formula  case  theory  mean Co–N bond distance [angstrom]  shortest H···H contact between neighboring molecules [angstrom]  shortest intermolecular C···H distance [angstrom]  shortest C···C contact between neighboring molecules [angstrom]
solid Co(C8H17N4)2 (C8H17N4 has SMILES CN(C)N=CC=N[N-]C(C)(C)C)  molecular crystal, space group P-1, 2 formula units per primitive cell  rev-vdW-DF2  1.942  2.11  2.75  3.34